CrWF6 [R-3] by r2SCAN+SOC → orbital moments (spins along c, Cr) -0.016 μB, orbital moments (spins along c, W) -0.258 μB, orbital moments (spins along c, F) 0.004 μB, orbital moments (spins along a, Cr) -0.014 μB, orbital moments (spins along a, W) -0.268 μB, orbital moments (spins along a, F) 0.004 μB
Ca3MgAu3 [Cmcm] by DFT (r2SCAN) → field gradient Vzz (Mg) 2.18 ×10²¹ V/m², field gradient's asymmetry (Mg) 0.02, quadrupole coupling size (Mg) 10.5 MHz, highest NQR line (Mg) 3.15 MHz